Crystal; Symmetry; Functional; Result; experiment
cubic Mn13Tb10C18; I-43m; r2SCAN meta-GGA; "average Bader volume of Tb 14.8 Å³; average Bader volume of Mn 11.4 Å³; average Bader volume of C 12.9 Å³"; -
tetragonal TaCs2SI5; I4mm; r2SCAN+rVV10; "conduction-band effective mass parallel to the ab plane 0.70 m_e; c-axis electron effective mass 19 m_e"; -
orthorhombic ZrO2; Pca21; r2SCAN meta-GGA; compression modulus 205 GPa; ZrO2 (ZrO2 type, 7-coordinated, P21/c): bulk modulus = 210 GPa
tetragonal Ni4TiY2Ge3; P-4m2; r2SCAN meta-GGA; "site-projected magnetic moment of Y 0.07 μB; site-projected magnetic moment of Ti 0.32 μB"; -
monoclinic USrCs2Se4; P2/m; r2SCAN+rVV10; magnitude of the spin contribution to the uranium magnetic moment in the presence of SOC 1.89 μB; -
Rb2CdSnCl6; R-3; r2SCAN+rVV10; mean atomic volume 29.7 Å3/atom; -
triclinic C7H9AgF4O4S2; P-1; r2SCAN+rVV10; "V_zz(Ag) -15.7 ×10²¹ V/m²; EFG asymmetry parameter η at the Ag site 0.69"; -
monoclinic In2MoO10Te2; P21/c; r2SCAN+rVV10; "hole effective mass along the b axis 7.9 m_e; effective mass of holes at 15° to the c-axis 11 m_e; hole effective mass at 15° from the a* axis 28 m_e"; -
monoclinic Sn2YNaCl8; P2/m; HSE06 hybrid DFT; "computed E_g (direct) 3.96 eV; computed band gap with SOC 3.85 eV; computed lowest direct energy gap with spin–orbit effects 3.85 eV"; -
orthorhombic Cd2PdLa; Cmcm; r2SCAN meta-GGA; "Cd 4d electron count per atom (filled states) 9.9; normalized first moment of the occupied Cd 4d projected density of states about E_F -8.98 eV"; -
rhombohedral CaFe3C4O12; R3; r2SCAN+U; "V_zz(Ca) -1.57 ×10²¹ V/m²; EFG asymmetry parameter η at the Ca site 0.00; magnitude of e²qQ/h at the Ca site 1.55 MHz; Ca NQR frequency ν_NQR (highest line) 0.331 MHz; V_zz(Fe) 19.1 ×10²¹ V/m²; EFG asymmetry parameter η at the Fe site 0.18"; -
monoclinic Pt4Pd5Co2; P2/m; r2SCAN meta-GGA; "V_zz(Co) 0.40 ×10²¹ V/m²; EFG asymmetry parameter η at the Co site 0.25; magnitude of e²qQ/h at the Co site 4.11 MHz; Co NQR frequency ν_NQR (highest line) 0.875 MHz"; -
monoclinic ZrAg3Br2Cl6; C2/m; r2SCAN+rVV10; "ε′(633 nm) 3.6; Im(ε) at 633 nm 0.38"; -
YCoC2; Cc; r2SCAN meta-GGA; "average Bader volume of Y 13.5 Å³; average Bader volume of Co 12.7 Å³; average Bader volume of C 10.9 Å³"; -
monoclinic PuNpK2Te4; P2/m; HSE06 hybrid DFT; computed energy band gap 1.72 eV; -
Na2MnNpSe4; P2/m; r2SCAN meta-GGA; splitting between the top valence band and the next same-spin band 0.23 eV; -